* alpha-aluminum oxide, Ge_Al-V_O pair, net spin 0 μB at charge +3 and 1 μB at charge +2, in a metastable form at charge +3: DFT (r2SCAN) (remark: one charge is never the lowest (negative U); the pair isn't bound at some charges; such values missed their lab check) free-to-bound emission linewidth at 0 K (electron capture in charge state +3) 0.70 eV
* HCOOH(ads) → HCO(ads) + OH(ads) on Cp-precovered Mo(110) (2.3 (Cp) per nm²), 1.75 nm² cell: RPBE//rev-vdW-DF2 (remark: not checked against measurements) energy change of the surface reaction, each species adsorbed on its own -1.12 eV